hydroxylated α-Al$_{2}$O$_{3}$(0001), with 15.3 bridging OH per nm², reaction O-H* + SnCl4 → O-SnCl3* + HCl (first ligand exchange), 1.37 nm² supercell by r2SCAN+rVV10 (remark: not checked against measurements) => E(pre-reaction complex) − E(surface) − E(gas-phase reactant) -1.42 eV, overall reaction energy ΔE (isolated reactants → isolated products) -0.61 eV, energy of the separated products relative to the separated reactants for the best site identified -1.09 eV, reaction energy from isolated reactants to adsorbed products (before desorption) -1.06 eV, energy cost of releasing the product molecule from the surface into the gas phase 0.45 eV
m-ZrO$_{2}$, $\mathrm{Ru_{Zr}}$ center, charge -3, spin 1/2, about C1 symmetry, nucleus: Ru with 4 O at 1.98 to 2.13 Å and 2 Zr at 2.68 to 2.79 Å, part of the defect and with the most spin by r2SCAN on HSE06 geometries (remark: this charge is never the stable one) => net spin within the atom's Voronoi cell 0.907 electrons
amorphous indium-zinc oxide (1:3 In:Zn), O atom (neighbours Zn at 1.85 Å (which has 3 O), Zn at 1.89 Å (4 O), Zn at 1.89 Å (4 O); 3.74 Å from the defect) at an O vacancy (charge 0; the missing O was bonded to 1 In and 3 Zn; nearest metals Zn at 1.8 Å, Zn at 1.9 Å, In at 2.2 Å, Zn at 2.8 Å and Zn at 3.4 Å) by r2SCAN with a full core hole (remark: such values missed their lab check; a learned potential made the glass) => O K-edge absorption onset shift relative to the same atom without the defect -0.16 eV, ΔE$_{centroid}$ (O K-edge XAS, relative to the same atom without the defect) 0.08 eV
Mg_Si in ScSi(010) (Sc-terminated, site depth 0.4 Å), unit-cell axes c < a < b by BEEF-vdW on rescaled rev-vdW-DF2 geometries (remark: the same calculation in rev-vdW-DF2 missed its lab check on pure metals) => ΔE$_{sub}$ (Mg from Mg(s), Si to Si(s)) 1.81 eV, E$_{seg}$ (vs. equivalent site 5.4 Å deep, negative when this site is preferred) -0.59 eV
MoN (Pnma), interstitial Rh by optB86b-vdW on r2SCAN geometries (remark: not checked against measurements; the perfect host can distort, which makes this less sure) => dissolution energy of Rh, referenced to bulk Rh 7.19 eV
S at the Σ3 (111)[1-10] symmetric tilt grain boundary of bcc W, best interstitial site found, one segregated atom per 0.70 nm² of boundary plane by r2SCAN meta-GGA (remark: this method missed its lab check) => impurity segregation energy with respect to the substitutional position in bulk W (negative = attractive) -3.17 eV
C dangling bond back-bonded to three C atoms near the SiO$_{2}$/diamond(111) interface, 0.9 Å into the diamond from interface 1 by TASK (remark: one site in one model; the same calculation in HSE06 failed its lab check on Si and SiC) => effective correlation energy U (negative for negative-U behavior), charge state 0 3.00 eV
α-quartz SiO$_{2}$(0001) with 9.7 geminal silanols/nm² and 2.8 added HCl/nm², one impact of a neutral 25 eV Ar atom, θ = 0°, aim point 0.1 Å from the topmost Si atom, impact parameters 1.83 Å to H at 1.2 Å above the top and 1.46 Å to H at 0.7 Å above the top, T = 0 K, depth positive below the host's topmost atom and negative above by r2SCAN molecular dynamics (remark: the total energy wasn't well conserved; one trajectory, not a mean) => ΔE$_{pot}$ at 38.7 fs 8.00 eV, ΔE$_{pot}$ at 48.8 fs 9.04 eV, ΔE$_{pot}$ at 72.2 fs 11.71 eV, ΔE$_{pot}$ at 123.5 fs 14.41 eV, ΔE$_{pot}$ at 199.5 fs 12.37 eV, ΔE$_{pot}$ at 250.7 fs 11.66 eV
IrSi (iridium silicide) (Pnma), F diffusing interstitially, kick-out configuration with F in place of Si at the energy minimum, taken at the highest saddle for 3D migration, with 2 Si and 3 Ir around F by r2SCAN meta-GGA => q$_{Bader}$(F) -0.84 e, QTAIM atomic basin volume of F 8.6 Å³
polar orthorhombic HfO$_{2}$ (Pca2$_{1}$), $\mathrm{O_{i}}$–$\mathrm{Ti_{Hf}}$ center, charge state 0, 3-fold coordinated O site, C1 symmetry by PBEsol at r2SCAN's lattice (remark: the structure may be metastable in r2SCAN) => O-O bond distance at the defect site 1.435 Å
amorphous phase of In-Ga-Zn-O with 2:1:2 cation stoichiometry, In atom (bonded to 6 O; 3.70 Å from the defect) at an O vacancy with one H 2.1 Å away (charge -1; as H on metal; the missing O was bonded to 3 In and 1 Zn; the metals nearest to the vacant site are Zn at 1.7 Å, In at 1.7 Å, In at 2.1 Å, In at 2.6 Å and Zn at 3.6 Å) by HSE06 on r2SCAN geometries (remark: such values missed their lab check, which had only other elements; a learned potential made the glass; it may ionize in a larger cell; metals trap two of the electrons, and in HSE06 such forms are almost never as stable as charge +1) => C_Q(¹¹⁵In) 201 MHz
Ni at the Σ7(321)[-111] symmetric tilt GB in fcc Cu, on Cu sites, solute coverage 1.05 atoms/nm² by PBEsol + Landauer transport (remark: the same calculation in r2SCAN missed its lab check on pure metals' clean boundaries; the solute hardly binds there; the solute's site lies off the boundary plane; may not be converged) => solute-induced increase in specific grain boundary resistance 0.012 fΩ m², ASR (area-specific resistance) 0.167 fΩ m², average reflection probability R 16.1 %, area-normalised Landauer conductance, G/A 0.9614 ×10¹⁵ S/m²
Ti diffusing along the Cu(111)/TiN(111) CSL interface (N termination), commensurate 4:3 interface supercell, rotated 30°, TiN strained -2.4%/-2.4% by GGA-PBEsol (remark: the same calculation in r2SCAN missed its lab check; an idealized interface) => activation energy for diffusion along [-101] (including any defect formation energy) 2.03 eV, activation energy for diffusion along [1-21] (including any defect formation energy) 2.03 eV, activation energy difference relative to bulk diffusion, along the easiest direction 0.05 eV, Q$_{gb}$,min − Q$_{bulk}$ + E$_{seg}$ -2.70 eV
bare (101) surface of anatase TiO$_{2}$, C atom (in C9H21O3Ti; bonded to H, O and 2 C; C-O 1.41 Å, C-C 1.52 Å) of the adsorbed product of the step Ti(OiPr)4 → Ti(OiPr)3* + OiPr*, θ = 0.86 nm⁻² by r2SCAN+rVV10 (remark: the product may have lower forms) => d_C-H 1.10 Å, height h above the top non-H atom of the adsorbate-free slab 4.1 Å
Ni(C$_{2}$H$_{4}$)Cl(a) → NiCl(a) + C$_{2}$H$_{4}$(a) at the Al-terminated Ni$_{2}$Al$_{3}$(10-11) surface by rev-vdW-DF2 (remark: this method puts whole depositions too far uphill; a bond is so stretched that an adsorbate may be little more than its pieces) => reaction energy E$_{rxn}$, non-interacting separate adsorbates -0.45 eV
β-Si$_{3}$N$_{4}$(0001) functionalized with NH$_{2}$ at 6.0/nm² and NH at 6.0/nm², band of the antisymmetric Si-N stretch of N bonded to Hf and two Si (one mode per cell) at the reacting site after the step N-H* + HfCl4 → N-HfCl3* + HCl, cell area 1.5 nm² by r2SCAN+rVV10 (remark: such values missed their lab check in r2SCAN+rVV10; the product may have lower forms) => harmonic vibrational wavenumber ν̃ 1045 cm-1, harmonic frequency with H replaced by D 1045 cm-1
Si, $\mathrm{Te_{Si}}$–$\mathrm{Se_{Si}}$ center, lowest formation energy configuration for each q by HSE06 hybrid DFT => formation energy relative to the unstrained crystal at -1.5% hydrostatic volume strain, charge +1, Fermi energy at the valence band edge 158 meV, formation energy relative to the unstrained crystal at +1.5% hydrostatic volume strain, charge +1, Fermi energy at the valence band edge -157 meV, change in defect formation energy at -2% biaxial strain in the (001) plane, most favorable orientation, charge state +1, Fermi level at the VBM 285 meV, change in defect formation energy at +2% biaxial strain in the (001) plane, most favorable orientation, charge state +1, Fermi level at the VBM -172 meV, ΔE$_{form}$ (-1% strain, uniaxial stress ∥ [110], q = +1, E$_{F}$ at VBM, most stable orientation) 98 meV, ΔE$_{form}$ (+1% strain, uniaxial stress ∥ [110], q = +1, E$_{F}$ at VBM, most stable orientation) -54 meV
amorphous phase of In-Ga-Zn-O with 3:2:1 cation stoichiometry, In atom (bonded to 5 O; 3.35 Å from the defect) at interstitial H (charge -1; as H on metal; nearest metals Ga at 1.6 Å, In at 2.3 Å, Zn at 2.7 Å, In at 2.8 Å and In at 3.3 Å) by r2SCAN meta-GGA (remark: not checked against measurements; a learned potential made the glass; usually not the lowest form at this charge; without the cell's charged background, about 0.2 eV higher per unit of positive charge; with the core hole its sign may differ) => initial-state chemical shift of the In 1s binding energy from its mean in the defect-free film 0.14 eV, initial-state contribution to the In 1s binding energy shift, referenced to the same atom with no defect present 0.02 eV
O dangling bond (backed by one Hf) near the interface of amorphous HfO$_{2}$ on monolayer WSe$_{2}$, 1.2 Å into the amorphous HfO2 from interface 1, total charge 0, reaction: O-H → bare O + H on a nearby anion by HISS + transition-state theory with a kT/h prefactor (remark: one path at one site in one model; not checked against measurements) => log10(k$_{f}$/s⁻¹) with zero-point energy correction at 125 °C -10.0, log10(k$_{f}$/s⁻¹) with zero-point energy correction at 400 °C -0.4
reaction Ir(CH2CHCHCH2)(Cp)* → Ir(CH2CHCHCH2)* + (Cp)* on Ir(211) precovered with 7.7 O per nm², surface cell area 1.82 nm² by harmonic transition-state theory on optB88-vdW//rev-vdW-DF2 (remark: the same calculation in rev-vdW-DF2 missed its lab check on clean surfaces' barriers; the barrier may be too high, as the path starts above the reactants' lowest state; DFT didn't follow the whole path; may be too fast, as any rise to the separated fragments isn't counted) => log10(k$_{f}$/s⁻¹) at 200 °C -8.2, log10(k$_{f}$/s⁻¹) at 300 °C -4.7, log10(k$_{f}$/s⁻¹) at 400 °C -2.2, log10 of the reactive uptake coefficient at 300 °C, excluding site blocking by the layer -3.6
an adlayer of atomic F on Rh(100), 1.16 nm² cell by rev-vdW-DF2 => average formation energy per adsorbed species at 17.2 per square nanometre, relative to F$_{2}$ in the gas phase -2.15 eV, average formation energy per adsorbed species at 18.1 per square nanometre, relative to F$_{2}$ in the gas phase -2.02 eV
GaAs (gallium arsenide), $\mathrm{H_{i}}$–$\mathrm{V_{As}}$ center, net moment 0 μB in the 0 state and 1 μB in the -1 state, metastable atomic configuration in the 0 and -1 states by DD-r2SCAN (remark: one charge is never the lowest (negative U); other motions may carry the capture; from an extrapolated curve; such barriers missed their lab check, and real ones can be far lower) => E$_{b}$ (Marcus), hole capture, q = -1 0.32 eV
decomposition of surface-bound SiH$_{4}$ to surface-bound SiH$_{3}$ and H on Mo(110) with 2.7 coadsorbed N(CH$_{3}$)$_{2}$ per nm², surface cell area 1.12 nm² by harmonic transition-state theory on RPBE//rev-vdW-DF2 => log10(k$_{rev}$/s⁻¹) at 300 °C, per site at unit coverages 8.7, log10 of the reactive uptake coefficient at 300 °C, excluding site blocking by the layer 0.0
hexagonal La$_{2}$O$_{3}$, $\mathrm{Si_{La}}$–$\mathrm{F_{O}}$ center, charge state 0, 4-coordinated O site, C1 but close to Cs symmetry by HSE06 at r2SCAN's lattice => mean separation of the defect's silicon atom from 2 neighbouring oxygen atoms 1.727 Å, mean separation of the defect's fluorine atom from 3 neighbouring lanthanum atoms 2.466 Å
GaN (gallium nitride), $\mathrm{Be_{i}}$–$\mathrm{Mn_{Ga}}$ center, charge +2, Cs symmetry, local vibrational mode: the highest of 7 by RPBE at r2SCAN's lattice => ω$_{harm}$ 862 cm-1
a shorted capacitor of polar (Pca21) Hf0.5Zr0.5O2 (111) between Ru(0001) electrodes, 6 cation planes thick, ordered alloy, hcp Ru strained to fit the film, single domain, polarization counted from cubic fluorite, with Ga in place of all the outermost cations and 1/2 O removed for each outermost cation at its top interface, polarized away from the top interface, planes counted from the interface that the polarization points away from by r2SCAN+rVV10 (remark: not checked against measurements) => mean QTAIM charge of the cations in cation plane 1 1.56 e, mean QTAIM charge of the cations in cation plane 2 2.67 e, mean QTAIM charge of the cations in cation plane 3 2.68 e, mean QTAIM charge of the cations in cation plane 4 2.68 e, mean QTAIM charge of the cations in cation plane 5 2.68 e, mean QTAIM charge of the cations in cation plane 6 2.53 e
reaction CoCp2(g) + 2 SiH4(g) → CoSi2(s) + 2 CpH(g) + 3 H2(g) by RPBE//rev-vdW-DF2 (remark: this method missed its lab check, putting depositions too far uphill) => ZPE-uncorrected reaction energy (electronic energies only) -1.81 eV, ΔG$_{rxn}$ (200 °C, each gas at 1 bar) -2.81 eV, ΔG$_{rxn}$ (300 °C, each gas at 1 bar) -3.02 eV, ΔG$_{rxn}$ (400 °C, each gas at 1 bar) -3.24 eV
amorphous Ga$_{2}$O$_{3}$, O atom (bonded to 3 Ga; 3.66 Å from the defect) at an O vacancy (charge +2; the missing O was bonded to 3 Ga; nearest metals Ga at 1.9 Å, Ga at 2.2 Å, Ga at 2.9 Å, Ga at 3.0 Å and Ga at 3.2 Å) by HSE06 on r2SCAN geometries (remark: such values missed their lab check; a learned potential made the glass; includes a lasting rearrangement of the glass) => nuclear quadrupole coupling constant C_Q of ¹⁷O 5.05 MHz
H-saturated diamond(110), reaction NH2(g) + H* → NH3(g) (abstraction by a radical) at a surface C atom, 1.07 nm² surface cell by HSE06-D3(BJ)//r2SCAN+rVV10 with a ωB97M-V cluster correction (remark: not checked against measurements) => adsorption energy before reaction, E(adsorbed) − E(separated) -0.14 eV, reaction energy ΔE, separated reactants → separated products -0.52 eV, reaction energy from separated reactants to adsorbed products, before desorption -0.73 eV, E$_{des}$ (product) 0.22 eV
YF3(010), reaction YBr* + F* + HBr(g) → YBr2* + HF(g) at a top Y atom (originally bonded to 8 F), 1.66 nm² cell by r2SCAN+rVV10 (remark: not checked against measurements) => ligand uptake energy (negative = exothermic) 0.06 eV
amorphous phase of In-Ga-Zn-O with 10:1:1 cation stoichiometry, O atom (neighbours Zn at 1.96 Å (which has 4 O), In at 2.15 Å (5 O), In at 2.27 Å (6 O), In at 2.33 Å (6 O); 2.14 Å from the defect) at an O vacancy (charge +2; the missing O was bonded to 2 In and 2 Zn; nearest metals Zn at 2.2 Å, In at 2.3 Å, In at 2.5 Å, Zn at 2.5 Å and In at 3.4 Å) by r2SCAN ΔSCF (remark: not checked against measurements; a learned potential made the glass; without the cell's charged background, about 0.2 eV higher per unit of positive charge) => O 1s core-level shift (CLS) from the mean O binding energy in the pristine film -0.02 eV
Ag atom occupying an Ti site in amorphous Ru$_{50}$Ti$_{50}$, mean across local environments, one per site by r2SCAN meta-GGA (remark: not checked against measurements; a learned potential made the glass; only 1 site gave a value; sites were chosen for an easy hop of the host's atom) => binding energy to a neighboring Ti vacancy (positive = attractive) 0.18 eV, vacancy-mediated migration barrier into an adjacent Ti vacancy 0.69 eV